Computed values

| Compound | System | Theory | Remark | Result |
|---|---|---|---|---|
| amorphous ternary oxide containing indium and gallium in a mole ratio of 3 to 1 | O atom (bonded to 3 In; 3.39 Å from the defect) at interstitial H (charge -1; as a hydroxyl; nearest metals In at 2.6 Å, In at 2.6 Å, In at 2.9 Å, In at 3.2 Å and In at 3.5 Å) | r2SCAN meta-GGA | such values missed their lab check; a learned potential made the glass; metals trap two of the electrons, and in HSE06 such forms are almost never as stable as charge +1 | ¹⁷O C_Q 6.79 MHz; η<sub>Q</sub> 0.46 |
| amorphous ternary oxide containing gallium and zinc in a mole ratio of 2 to 1 | O atom (bonded to 3 Ga; 2.76 Å from the defect) at an O vacancy (charge 0; the missing O was bonded to 2 Ga and 1 Zn; nearest metals Zn at 1.6 Å, Ga at 1.7 Å, Ga at 2.4 Å, Ga at 3.1 Å and Ga at 3.2 Å) | HSE06 on r2SCAN geometries | such values missed their lab check; a learned potential made the glass | ¹⁷O C_Q 6.80 MHz |
| amorphous InGaZnO4 | O atom (bonded to 3 In and 1 Zn; 2.67 Å from the defect) at an O vacancy with one H 2.4 Å away (charge -1; as H on metal; the missing O was bonded to 3 In and 1 Ga; the metals nearest to the vacant site are Ga at 1.4 Å, In at 1.9 Å, In at 2.1 Å, In at 2.5 Å and Ga at 3.4 Å) | HSE06 on r2SCAN geometries | such values missed their lab check; a learned potential made the glass; it may ionize in a larger cell; metals trap two of the electrons, and in HSE06 such forms are almost never as stable as charge +1 | ¹⁷O C_Q 1.81 MHz |
| amorphous ternary oxide containing gallium and zinc in a mole ratio of 1 to 1 | O atom (bonded to 2 Ga and 1 Zn; 3.39 Å from the defect) at an O vacancy (charge +2; the missing O was bonded to 2 Ga and 1 Zn; nearest metals Ga at 2.7 Å, Ga at 3.2 Å, Ga at 3.3 Å, Zn at 3.4 Å and Ga at 3.5 Å) | HSE06 on r2SCAN geometries | such values missed their lab check; a learned potential made the glass; includes a lasting rearrangement of the glass | ¹⁷O C_Q 5.23 MHz |
| amorphous ternary oxide containing gallium and zinc in a mole ratio of 5 to 1 | O atom (bonded to 3 Ga at 1.84 to 1.89 Å), pristine structure from quench run 6 | r2SCAN with semicore states | such values missed their lab check; a learned potential made the glass | ¹⁷O C_Q 6.14 MHz |
| amorphous multicomponent oxide with In, Ga and Zn cations in a mole ratio of 3:2:1 | O atom (bonded to 1 In and 2 Ga; 3.25 Å from the defect) at an O vacancy (charge 0; the missing O was bonded to 3 In; nearest metals In at 1.7 Å, In at 2.0 Å, In at 2.3 Å, Ga at 3.0 Å and Ga at 3.5 Å) | LAK on r2SCAN geometries | such values missed their lab check; a learned potential made the glass | ¹⁷O C_Q 4.27 MHz |
| amorphous ternary oxide containing indium and zinc in a mole ratio of 2 to 1 | O atom (bonded to 2 In and 1 Zn; to 3 In and 1 Zn without the defect; 2.62 Å from the defect) at interstitial H (charge -1; as a hydroxyl; nearest metals In at 2.4 Å, In at 2.6 Å, Zn at 2.7 Å, Zn at 2.7 Å and In at 2.8 Å) | HSE06 on r2SCAN geometries | such values missed their lab check; a learned potential made the glass; it may ionize in a larger cell; metals trap two of the electrons, and in HSE06 such forms are almost never as stable as charge +1 | ¹⁷O C_Q 4.66 MHz |
| amorphous ternary oxide containing indium and zinc in a mole ratio of 1 to 1 | O atom (bonded to 3 In and 1 Zn; 2.97 Å from the defect) at interstitial H (charge +1; as a hydroxyl; nearest metals In at 2.6 Å, In at 2.7 Å, In at 2.7 Å, In at 2.8 Å and In at 2.9 Å) | HSE06 on r2SCAN geometries | such values missed their lab check; a learned potential made the glass | ¹⁷O C_Q 2.03 MHz |
| Ga<sub>2</sub>O<sub>3</sub> in the amorphous phase | O atom (bonded to 3 Ga; 2.80 Å from the defect) at an O vacancy holding one H (charge -1; as H on metal; the missing O was bonded to 3 Ga; nearest metals Ga at 1.7 Å, Ga at 1.7 Å, Ga at 2.0 Å, Ga at 3.3 Å and Ga at 3.3 Å) | HSE06 on r2SCAN geometries | such values missed their lab check; a learned potential made the glass; metals trap two of the electrons | ¹⁷O C_Q 3.72 MHz |
| amorphous multicomponent oxide with In, Ga and Zn cations in a mole ratio of 2:3:1 | O atom (bonded to 2 In and 1 Zn; 2.89 Å from the defect) at interstitial H (charge -1; as H on metal; nearest metals Zn at 1.6 Å, Ga at 1.7 Å, Ga at 3.2 Å, Ga at 3.5 Å and Zn at 3.6 Å) | HSE06 on r2SCAN geometries | such values missed their lab check; a learned potential made the glass; usually not the lowest form at this charge | ¹⁷O C_Q 5.19 MHz |
| amorphous ternary oxide containing indium and zinc in a mole ratio of 5 to 1 | O atom (bonded to 4 In; 3.03 Å from the defect) at an O vacancy holding one H (charge +1; as H on metal; the missing O was bonded to 3 In; nearest metals In at 2.0 Å, In at 2.3 Å, In at 2.3 Å, Zn at 3.0 Å and In at 3.4 Å) | LAK on r2SCAN geometries | such values missed their lab check; a learned potential made the glass | ¹⁷O C_Q -1.97 MHz |
| amorphous In-Ga-Zn oxide (In:Ga:Zn = 3:1:1) | O atom (bonded to 2 In and 1 Ga; 1.76 Å from the defect) at interstitial H (charge -1; as a hydroxyl; nearest metals Zn at 2.6 Å, In at 2.9 Å, In at 2.9 Å, Ga at 3.0 Å and In at 3.1 Å) | HSE06 on r2SCAN geometries | such values missed their lab check; a learned potential made the glass; it may ionize in a larger cell; metals trap two of the electrons, and in HSE06 such forms are almost never as stable as charge +1 | ¹⁷O C_Q 3.52 MHz |
| amorphous ternary oxide containing indium and gallium in a mole ratio of 1 to 1 | O atom (bonded to 1 In and 2 Ga; 3.20 Å from the defect) at an O vacancy (charge +2; the missing O was bonded to 3 Ga; nearest metals Ga at 2.2 Å, Ga at 2.2 Å, Ga at 2.8 Å, Ga at 2.9 Å and Ga at 3.5 Å) | r2SCAN meta-GGA | such values missed their lab check; a learned potential made the glass | ¹⁷O C_Q 3.65 MHz; η<sub>Q</sub> 0.75 |
| amorphous ternary oxide containing gallium and zinc in a mole ratio of 1 to 2 | O atom (of a hydroxyl; neighbours Ga at 1.89 Å (which has 4 O), Zn at 2.03 Å (4 O); H at 0.969 Å; 0.97 Å from the defect) at interstitial H (charge -1; as a hydroxyl; nearest metals Ga at 2.5 Å, Zn at 2.6 Å, Ga at 2.7 Å, Zn at 2.7 Å and Zn at 2.7 Å) | LAK on r2SCAN geometries | such values missed their lab check; a learned potential made the glass; metals trap two of the electrons, and in HSE06 such forms are almost never as stable as charge +1; the sign means little, as η is near 1 | ¹⁷O C_Q -6.76 MHz; η<sub>Q</sub> 0.83 |
| amorphous ternary oxide containing indium and zinc in a mole ratio of 1 to 5 | O atom (bonded to 1 In and 3 Zn; 3.84 Å from the defect) at an O vacancy (charge +2; the missing O was bonded to 2 In and 2 Zn; nearest metals Zn at 2.0 Å, In at 2.4 Å, Zn at 2.6 Å, In at 2.9 Å and Zn at 3.3 Å) | LAK on r2SCAN geometries | such values missed their lab check; a learned potential made the glass | ¹⁷O C_Q 2.43 MHz |
| amorphous ternary oxide containing indium and gallium in a mole ratio of 1 to 2 | O atom (bonded to 4 Ga; 2.77 Å from the defect) at an O vacancy holding one H (charge +1; as H on metal; the missing O was bonded to 1 In and 2 Ga; nearest metals Ga at 1.8 Å, Ga at 1.9 Å, In at 2.1 Å, Ga at 3.0 Å and Ga at 3.3 Å) | r2SCAN meta-GGA | such values missed their lab check; a learned potential made the glass | ¹⁷O C_Q -2.93 MHz; η<sub>Q</sub> 0.68 |
| amorphous In-Zn oxide (In:Zn = 1:2) | O atom (bonded to 1 In and 3 Zn; 2.73 Å from the defect) at an O vacancy (charge 0; the missing O was bonded to 1 In and 3 Zn; nearest metals Zn at 1.6 Å, In at 1.6 Å, Zn at 2.2 Å, Zn at 2.8 Å and In at 3.3 Å) | r2SCAN meta-GGA | such values missed their lab check; a learned potential made the glass; it may ionize in a larger cell | ¹⁷O C_Q -3.48 MHz; η<sub>Q</sub> 0.86 |
| amorphous multicomponent oxide with In, Ga and Zn cations in a mole ratio of 1:4:1 | O atom (bonded to 3 Ga; 3.34 Å from the defect) at interstitial H (charge -1; as H on metal; nearest metals Ga at 1.6 Å, Zn at 2.7 Å, Ga at 3.1 Å, Ga at 3.2 Å and Zn at 3.3 Å) | HSE06 on r2SCAN geometries | such values missed their lab check; a learned potential made the glass; usually not the lowest form at this charge | ¹⁷O C_Q 5.48 MHz |
| amorphous multicomponent oxide with In, Ga and Zn cations in a mole ratio of 5:1:3 | O atom (bonded to 1 In and 2 Ga; 2.89 Å from the defect) at an O vacancy holding one H (charge -1; as H on metal; the missing O was bonded to 2 In, 1 Ga and 1 Zn; nearest metals Ga at 1.8 Å, In at 2.1 Å, In at 2.2 Å, Zn at 2.2 Å and In at 3.5 Å) | HSE06 on r2SCAN geometries | such values missed their lab check; a learned potential made the glass; it may ionize in a larger cell; metals trap two of the electrons, and in HSE06 such forms are almost never as stable as charge +1 | ¹⁷O C_Q 5.84 MHz |
| amorphous ternary oxide containing indium and gallium in a mole ratio of 1 to 5 | O atom (bonded to 3 Ga; 3.81 Å from the defect) at interstitial H (charge +1; as a hydroxyl; nearest metals Ga at 2.5 Å, Ga at 2.6 Å, In at 2.8 Å, Ga at 2.8 Å and Ga at 2.8 Å) | HSE06 on r2SCAN geometries | such values missed their lab check; a learned potential made the glass; includes a lasting rearrangement of the glass | ¹⁷O C_Q 5.23 MHz |
| amorphous multicomponent oxide with In, Ga and Zn cations in a mole ratio of 1:3:6 | O atom (bonded to 1 Ga and 3 Zn; 3.25 Å from the defect) at an O vacancy holding one H (charge +1; as H on metal; the missing O was bonded to 4 Zn; nearest metals Zn at 1.8 Å, Zn at 2.1 Å, Zn at 2.7 Å, Zn at 2.8 Å and Ga at 3.5 Å) | r2SCAN meta-GGA | such values missed their lab check; a learned potential made the glass | ¹⁷O C_Q 1.58 MHz; η<sub>Q</sub> 0.51 |
| amorphous multicomponent oxide with In, Ga and Zn cations in a mole ratio of 1:2:1 | O atom (bonded to 1 In and 2 Ga; 3.24 Å from the defect) at an O vacancy (charge 0; the missing O was bonded to 1 In, 1 Ga and 1 Zn; nearest metals Ga at 1.6 Å, Zn at 1.8 Å, In at 2.5 Å, Zn at 3.2 Å and Ga at 3.3 Å) | LAK on r2SCAN geometries | such values missed their lab check; a learned potential made the glass | ¹⁷O C_Q 5.66 MHz |
| amorphous multicomponent oxide with In, Ga and Zn cations in a mole ratio of 10:1:1 | O atom (bonded to 4 In; 3.97 Å from the defect) at interstitial H (charge -1; as a hydroxyl; nearest metals Ga at 2.5 Å, In at 2.7 Å, In at 2.9 Å, In at 2.9 Å and In at 2.9 Å) | r2SCAN meta-GGA | such values missed their lab check; a learned potential made the glass; metals trap two of the electrons, and in HSE06 such forms are almost never as stable as charge +1; the sign means little, as η is near 1 | ¹⁷O C_Q 2.33 MHz; η<sub>Q</sub> 0.97 |
| amorphous ternary oxide containing indium and gallium in a mole ratio of 2 to 1 | O atom (bonded to 4 In at 2.12 to 2.38 Å), pristine structure from quench run 3 | r2SCAN with semicore states | such values missed their lab check; a learned potential made the glass | ¹⁷O C_Q 2.02 MHz |